[PBEsol] Ag4CuAu3Bi4 (I-42m), on the lattice of Ag4CuAu3Sb4: density of states within about 0.4 eV of the Fermi level = 0.300 states/eV per atom
[LDA] MgHfIr2 (Immm): density of states within about 0.4 eV of the Fermi level = 0.243 states/eV per atom
[PBEsol+D3] Ag4CuAu3Sb4 (I-42m): density of states within about 0.4 eV of the Fermi level = 0.305 states/eV per atom
[LDA] SrAuSi3 (Fmm2): density of states within about 0.4 eV of the Fermi level = 0.252 states/eV per atom
[LDA] Y5Sc3O4 (C2): density of states within about 0.4 eV of the Fermi level = 0.737 states/eV per atom
[HISS] TaAu4 (I4/mmm): density of states within about 0.4 eV of the Fermi level = 0.340 states/eV per atom
[HSE12] Mg2NbO3 (C2/m) (remark: doubtful: a missing or small moment may come from starting with too little spin, or none): density of states within about 0.4 eV of the Fermi level = 0.119 states/eV per atom
[PBEsol] ScRhNi2 (P4/mmm): density of states within about 0.4 eV of the Fermi level = 1.093 states/eV per atom, spin polarisation near the Fermi level = -14.99 %, largest spin moment on one atom = 0.305 μB
[HSE06] ZnPbBiSb (Cc): density of states within about 0.4 eV of the Fermi level = 0.104 states/eV per atom
[vdW-DF3-opt2] ScTiGe (P4/nmm): density of states within about 0.4 eV of the Fermi level = 0.883 states/eV per atom
[r²SCAN] LuScGa4S8 (C2/m): density of states within about 0.4 eV of the Fermi level = 0.296 states/eV per atom, shear modulus (Hill average) = 26.94 GPa, Young's modulus (Hill average) = 72.15 GPa, Poisson's ratio (Hill average) = 0.339, longitudinal speed of sound in a polycrystal = 5.044 km/s, transverse speed of sound in a polycrystal = 2.490 km/s
[rev-vdW-DF2] In6As2PSb3 (C2/m): density of states within about 0.4 eV of the Fermi level = 0.478 states/eV per atom